{"formula": "diamond cubic Si", "sg": "#227", "case": "substitutional Rh impurity, lowest formation energy configuration for each q", "xc": "DD-r²SCAN", "V_rel (q = +1, EF = VBM) [Å³]": -3.2, "relaxation volume in charge state +1 with the Fermi level at the conduction band minimum [Å³]": -6.0, "rate of change of the formation energy with equibiaxial tensile strain in (001), charge +1, Fermi level at the top of the valence band [meV/%]": 25, "strain sensitivity of the charged-state formation energy at the VBM, q = +1, uniaxial tensile stress along [110], signed per unit tensile strain [meV/%]": 12}
{"formula": "4H-SiC", "sg": "#186", "case": "Li interstitial, in the most stable geometry along its diffusion pathway", "xc": "r²SCAN", "remark": "a rival form or path lies close; not checked against measurements", "V_rel (q = +1, EF = VBM) [Å³]": 4.9, "relaxation volume in charge state +1 with the Fermi level at the conduction band minimum [Å³]": 5.3}